First-principles data

Formula	Case	Theory	Remark	Average Bader charge of Si [e]	Average Bader charge of Hf [e]	Average Bader charge of Zr [e]	Average Bader charge of O [e]
Hf0.5Zr0.5O2 with the monoclinic P21/c structure and 6.25% cationic substitution by Si	clamped to the polar phase's (111) plane at -2% biaxial strain, in its own lowest orientation, one quasi-random Hf15Zr15Si2O64 cell	r2SCAN+rVV10	the monoclinic phase is strongly distorted	3.31	2.73	2.69	-1.37